Simulation summary

Crystal & Symmetry & System & Method & Result \\
\hline
IrRh2Ni2Al5 & R3m & - & hybrid DFT (HSE06) & mean density of states in a window of roughly ±0.2 eV centred on E$_F$ 0.327 states/eV per atom \\
MoO$_2$Sc(11-20) slab & No. 166 & 6.0 Å film & r2SCAN+rVV10 & mean density of states in a window of roughly ±0.2 eV centred on E$_F$ 0.229 states/eV per atom \\
Ir$_3$Mo(10-10) slab & No. 194 & 4.7 Å film & DFT-LDA & mean density of states in a window of roughly ±0.2 eV centred on E$_F$ 1.245 states/eV per atom \\
RhSi$_2$Y$_2$(1 0 0) slab & No. 127 & 13.0 Å film & DFT (PBEsol) & mean density of states in a window of roughly ±0.2 eV centred on E$_F$ 0.686 states/eV per atom \\
AgCoHf$_4$(1 0 1) slab & No. 123 & 9.1 Å film & DFT (PBEsol) & mean density of states in a window of roughly ±0.2 eV centred on E$_F$ 0.944 states/eV per atom; spin polarisation of the electronic states near the Fermi level -0.18 % \\
MgMnSc$_2$ & No. 123 & - & DFT-LDA & mean density of states in a window of roughly ±0.2 eV centred on E$_F$ 1.053 states/eV per atom; Fermi-surface average of v$_F$ 2.313 10⁵ m/s; spin polarisation of the electronic states near the Fermi level -44.22 %; largest local magnetic moment (spin contribution) 0.872 Bohr magnetons \\
CuTiW & - & (100) thin film, about 8 Å thick (on the ordered crystal's own axes), with Ni for the outermost Cu & HSE12s & mean density of states in a window of roughly ±0.2 eV centred on E$_F$ 0.568 states/eV per atom \\
ScHfRhCo & F-43m & (110) surface, 11.2 Å film & HISS & mean density of states in a window of roughly ±0.2 eV centred on E$_F$ 0.386 states/eV per atom; spin polarisation of the electronic states near the Fermi level 16.13 %; largest local magnetic moment (spin contribution) 1.764 Bohr magnetons \\